Simulation summary

## hexagonal ordered Sn₀.₅Ge₀.₅ (101̄0) (P6₃mc, hexagonal), film thickness: 15.0 Å, termination: H
r2SCAN results
electron affinity: 4.05 eV

## tetragonal NaMg₂InSe₄ (100) (I4̄2m, tetragonal), 12.5-Å-thick slab
r2SCAN+D3(BJ) results
electron affinity: 4.00 eV

## trigonal CoBr₂ (P3̄m1, trigonal), atomically thin sheet, layer number N = 1
r2SCAN+rVV10 results
electron affinity: 5.14 eV

## orthorhombic Si₂Se (Cmcm, orthorhombic), atomically thin sheet, 3-layer-thick film
HSE06 results
electron affinity: 4.47 eV

## tetragonal Zn₂OSe (110) (I4̄2d, tetragonal), 5.4-Å-thick slab
PBEsol results
electron affinity: 4.19 eV

## VSnS4 (P21/c), (001) surface, 6.2 Å film
HSE12 results
remark: doubtful: this k-mesh is coarse for a metal
electron affinity: 4.21 eV

## SrCuS2 (Cmcm), (001) surface, 9.0 Å film
r2SCAN results
electron affinity: 3.96 eV

## rhombohedral H₃OBr (R3m, rhombohedral), atomically thin sheet, layer number N = 1
LDA results
remark: doubtful
electron affinity: 2.72 eV

## orthorhombic In₃N₂P (100) (Imm2, orthorhombic), 7.4-Å-thick slab
r2SCAN results
electron affinity: 4.39 eV

## trigonal InBP₂ (112̄0) (P3m1, trigonal), 3.6-Å-thick slab
r2SCAN results
electron affinity: 4.20 eV

## Pt₃TeS₄Se, neutral Te_Se in a sheet, 36 atoms/cell
TASK results
remark: doubtful
electron affinity: 3.56 eV

## tetragonal YTaO₄ (110) (I4₁md, tetragonal), 9.8-Å-thick slab
HSE06 results
electron affinity: 2.75 eV

## orthorhombic Na₂UO₄ (100) (Pbam, orthorhombic), 11.4-Å-thick slab
PBEsol results
electron affinity: 4.03 eV

## rhombohedral ordered In₀.₂₅Al₀.₇₅Sb (112̄0) (R3m, rhombohedral), 11.1-Å-thick slab
LDA results
electron affinity: 4.23 eV

## tetragonal Ba₂InO₃Cl (100) (P4/nmm, tetragonal), 4.2-Å-thick slab
HISS results
electron affinity: 2.56 eV

## RbLiGeF6 (P312), (11-20) surface, 10.4 Å film
PBEsol+D3 results
electron affinity: 3.43 eV

## orthorhombic NaGaO₂ (010) (Pna2₁, orthorhombic), 10.8-Å-thick slab
r2SCAN results
electron affinity: 3.05 eV

## monoclinic Bi₅SbSe₃Te₆ (Cm, monoclinic), atomically thin sheet, layer number N = 1
r2SCAN+D3(BJ) results
remark: doubtful
electron affinity: 4.61 eV

## Sr2ZnPBi (P21/m), (010) surface, 4.5 Å film
r2SCAN+SOC results
electron affinity: 2.72 eV

## trigonal LiGeBiTe₃ (112̄0) (P3m1, trigonal), 4.3-Å-thick slab
HSE06 results
electron affinity: 3.28 eV

## orthorhombic ordered Hg₀.₂Zn₀.₈Te (100) (Imm2, orthorhombic), 6.5-Å-thick slab
LDA results
electron affinity: 3.63 eV

## rhombohedral SiC (R3m, rhombohedral), atomically thin sheet, 2-layer-thick film
HSE06 results
remark: doubtful
electron affinity: 2.42 eV
measured: SiC (6H, P63mc): electron affinity 3.8 eV

## orthorhombic ordered Mg₀.₅Zn₀.₅O (100) (Pmmn, orthorhombic), 7.5-Å-thick slab
HSE06 results
electron affinity: 3.58 eV

## orthorhombic CsHg₂InSe₄ (010) (I222, orthorhombic), 12.6-Å-thick slab
PBEsol results
electron affinity: 3.99 eV